First-principles data

Calculations on C on Si's site next to Zn on Si's site in diamond cubic Si [Fd-3m] (charge -1, Cs but nearly C3v symmetry, local vibrational mode: the 3rd highest of 3) with PBEsol at r2SCAN's lattice yield a harmonic wavenumber for a supercell of 64 lattice sites with single-k-point sampling of 530 cm^-1.
Calculations on a loss peak (mostly the symmetric C-H stretch of CH2 bonded to C and N) in the infrared difference spectrum (after less before, reacting groups only, field normal to the surface, 20 cm-1 line width) of the step O-H* + O-Hf(NEtMe)3* → (O)2Hf(NEtMe)2* + HNEtMe (earlier: Hf(NEtMe)4 binds at O-H and loses NEtMe as HNEtMe) on amorphous SiO2 with 4.1 OH per nm² (1.5 nm² cell) with r2SCAN+rVV10 (remark: such values missed their lab check in r2SCAN+rVV10; one small patch, and a learned potential made the glass; the product may have lower forms) yield a band position (harmonic approximation) of 2938 cm^-1.